Computed values

heavily bismuth-doped Si₃Ge (P-4m2) with 12.5% germanium-site substitution (1.5×10²¹ cm⁻³), ordered alloy, periodic array of neutral dopants, at the undoped r2SCAN lattice, no spin-orbit coupling
functional: HSE06 on r2SCAN geometries
remark: this method missed its lab check
electron effective mass from the plasma frequency (undoped host, rigid bands, same n): 0.446 m0
unscreened plasma energy Ep for an equal density of conduction electrons in the frozen band structure of the undoped crystal: 2.16 eV

SiGe:Ga (F-43m, N_Ga = 7.3×10²⁰ cm⁻³, 3.12% of Si sites), ordered alloy, periodic array of neutral dopants, at the undoped r2SCAN lattice, no spin-orbit coupling
functional: r²SCAN
remark: the same calculation in HSE06 missed its lab check
rigid-band optical mass of the undoped host at the same hole density: 0.317 m0
rigid-band unscreened plasma energy of the pristine host at equal hole density: 1.78 eV

Si (Fd-3m) with Bi on 0.463% of the Si sites (2.3×10²⁰ cm⁻³), periodic array of neutral dopants, at the undoped r2SCAN lattice, no spin-orbit coupling
functional: r²SCAN
remark: the same calculation in HSE06 missed its lab check
electron effective mass from the plasma frequency (undoped host, rigid bands, same n): 0.308 m0
unscreened plasma energy Ep for an equal density of conduction electrons in the frozen band structure of the undoped crystal: 1.01 eV

heavily indium-doped Si₃Ge (P-4m2) with 12.5% germanium-site substitution (1.5×10²¹ cm⁻³), ordered alloy, periodic array of neutral dopants, at the undoped r2SCAN lattice, no spin-orbit coupling
functional: HSE06 on r2SCAN geometries
remark: this method missed its lab check
rigid-band optical mass of the undoped host at the same hole density: 0.375 m0
rigid-band unscreened plasma energy of the pristine host at equal hole density: 2.36 eV